We ran DD-PBE0 on HSE06 geometries on Nb at a substitutional site in diamond (C) (charge 0, spin 1/2, about D2d symmetry, nucleus: C with 4 C at 1.53 to 1.55 Å, 4.39 Å from the atom with the most spin, mean of 8 alike) and found that its isotropic ¹³C hyperfine coupling constant is 2.33 MHz, its anisotropic ¹³C HFC A_aniso (A∥ = A_iso + 2A_aniso) is 0.24 MHz and its Voronoi atomic spin population ρ is 0.001 electrons.
When a P-for-Si substitution neighboring a Mg-for-Si substitution in 4H-SiC (4H polytype, charge +1, spin 1, on the quasi-cubic site of Si and the quasi-cubic site of Si, about C1 symmetry, nucleus: C with 3 Si at 1.85 to 1.87 Å and 1 Mg at 2.14 Å, 3.5 Å from the atom with the most spin) is calculated with hybrid DFT (HSE06), the isotropic ¹³C hyperfine coupling constant is 19.6 MHz, the anisotropic ¹³C HFC A_aniso (A∥ = A_iso + 2A_aniso) is 23.2 MHz, the Voronoi atomic spin population ρ is 0.492 electrons, the PAW-sphere s spin population of the atom is 0.014 electrons and the p-orbital spin population in the atom's PAW sphere is 0.264 electrons.